Calculated properties

DFT-HSE06 run on TiSn3C4 (P3m1) finished: calculated electronic band gap = 1.5 eV
DFT-HSE06 run on Sr₂CuAgF₈ (Fmmm, No. 69) finished: calculated electronic band gap = 2.8 eV
v2-sregTM run on La₃SbBiAs (C2/c, No. 15) finished: calculated electronic band gap = 0.0 eV
WC run on cubic lithium antimonide finished: calculated electronic band gap = 0.7 eV [experiment: band gap 1.25 eV (β)]
r²SCAN0 run on B5N3PAs (Imm2), +0.75% shear strain between [001] and [100] finished: calculated electronic band gap = 2.1 eV
DFT (LDA) run on CsICl₆ (R-3m, No. 166) finished: calculated electronic band gap = 1.9 eV
DD-RSH-CAM run on ZnCd₂C₃N₆ (C2/m, No. 12), under biaxial strain of +2% in the (010) plane, other dimensions fixed finished: calculated electronic band gap = 4.5 eV
CAM-B3LYP run on B1 barium telluride finished: calculated electronic band gap = 5.1 eV
DFT-HSE06 run on In₄NPAs₂ (P-42m, No. 111) finished: calculated electronic band gap = 0.0 eV
OFR2 run on CV2 (P-3m1) finished: calculated electronic band gap = 0.0 eV [experiment: VC0.5 (alloy, orthorhombic, Pbcn): band gap 0 eV (a metal, no gap)]
DFT-PBEsol run on PtHgS2 (P3m1) (remark: doubtful) finished: calculated electronic band gap = 0.7 eV
HSE12+SOC run on CaZnBi (I4/mmm, No. 139) finished: calculated electronic band gap = 0.0 eV
DFT-PBEsol run on ordered Zr₀.₅Ti₀.₅MoSi₂ (Pm, No. 6) finished: calculated electronic band gap = 0.0 eV
DFT-HSE06 run on ordered Ca₂AuSb₀.₅P₀.₅ (P2/m, No. 10) (remark: doubtful: the gap is so narrow that the bands may be crossed or inverted) finished: calculated electronic band gap = 0.1 eV
DFT-HSE06 run on W₂TiMoTe₈ (Pmm2, No. 25) finished: calculated electronic band gap = 0.0 eV
B1WC run on Sr2AuAs (R3m) finished: calculated electronic band gap = 0.9 eV
r²SCAN0 run on LiCuSc2Se4 (I-42m), +1.8% shear strain between [100] and [001] finished: calculated electronic band gap = 3.5 eV
TASK run on Sc₂TiGeC (P4/mmm, No. 123) finished: calculated electronic band gap = 0.0 eV
PBE0-1/3 run on CdGa₂GeAs₄ (I-42m, No. 121), keeping the CdGa₂SnAs₄ lattice finished: calculated electronic band gap = 1.5 eV
HISS run on Au₃NbSe₃Te (R3m, No. 160) finished: calculated electronic band gap = 1.6 eV
DFT-r2SCAN run on Ta₃P₅ (Cmcm, No. 63), under biaxial strain of -1.5% in the (010) plane finished: calculated electronic band gap = 0.0 eV
r²SCANh run on TlPbGaBr₆ (P3, No. 143) finished: calculated electronic band gap = 3.2 eV
PBEsol+DMFT run on Heusler MnCo₂Sn, under biaxial strain of +1.5% in the (001) plane finished: calculated electronic band gap = 0.0 eV
r²SCAN+D3(BJ) run on CdNS₃ (R-3, No. 148) finished: calculated electronic band gap = 0.0 eV